Computed values

Within transition-state theory on HSE06-D3(BJ)//r2SCAN+rVV10, tricarbonyl(cycloheptatriene)molybdenum adsorbed on a full inhibitor layer of trimethoxy(propyl)silane (bound by Si(nPr)(OMe)3 + H* → SiC5H13O2* + CH4O; 2.8 per nm²), less one molecule per cell, on a-SiO₂ with an OH site density of 4.1 sites/nm² (1.45 nm² periodic slab, gas held at 10 Pa) (remark: not checked against measurements; one patch of a glass that a learned potential made; the slab has a lower form; with estimated vibrations) is found to have a log10 of the equilibrium fractional coverage by the intact molecule, ignoring reactions (250 °C) of -5.3. (cyclopentadienyl)tris(dimethylamido)hafnium adsorbed on a full inhibitor layer of acetylacetone (enol) (bound by Hacac → C5H7O2* + ½ H2; 2.5 per nm²) on clean ruthenium (0001) surface (1.57 nm² periodic slab, gas held at 10 Pa) was studied in transition-state theory on r2SCAN+rVV10 (remark: not checked against measurements; with estimated vibrations), where its log10 of the equilibrium fractional coverage by the intact molecule, ignoring reactions (250 °C) equals -6.2. (cyclopentadienyl)tris(dimethylamido)hafnium adsorbed on a full inhibitor layer of 1,3-dimethylimidazol-2-ylidene (bound by IMe → C5H7N2* + ½ H2; 3.4 per nm²) on clean tungsten (110) surface (1.48 nm² periodic slab, gas held at 10 Pa) was studied in transition-state theory on r2SCAN+rVV10 (remark: not checked against measurements; with estimated vibrations), where its log10 of the equilibrium fractional coverage by the intact molecule, ignoring reactions (250 °C) equals -8.1. Within transition-state theory on r2SCAN+rVV10, bis(ethylcyclopentadienyl)ruthenium adsorbed on a full inhibitor layer of acetic acid (bound by AcOH + NH2* → C2H3O2* + NH3; 4.3 per nm²) on amorphous Si₃N₄ with 4.3×10¹⁴ cm⁻² NH₂ and 4.3×10¹⁴ cm⁻² NH (1.16 nm² periodic slab, gas held at 10 Pa) (remark: not checked against measurements; one patch of a glass that a learned potential made; the slab has a lower form; with estimated vibrations) is found to have a log10 of the equilibrium fractional coverage by the intact molecule, ignoring reactions (250 °C) of -7.0. 1-hexyne adsorbed on amorphous Al2O3 with 7.2 OH per nm² (1.11 nm² cell, gas at 10 Pa) was studied in transition-state theory on r2SCAN+rVV10 (remark: not checked against measurements; includes a surface proton's move; one patch of a glass that a learned potential made; the slab has a lower form), where its log10 of the equilibrium fractional coverage by the intact molecule, ignoring reactions (250 °C) equals -5.5.